fluorite-type CoSi₂ by OFR2 → formation energy -0.5 eV/atom [measured: formation enthalpy = -24.6 kcal/mol (298 K)]
Ba₃GeO (No. 74) by r2SCAN+rVV10 → formation energy -1.6 eV/atom
C40 WSi₂ by HSE06 → formation energy -0.3 eV/atom [measured: WSi2 (I4/mmm): formation enthalpy = -91.8 kJ/mol]
Sr₂₁Gd₂O₂₄ (No. 10) by r²SCAN → formation energy -3.0 eV/atom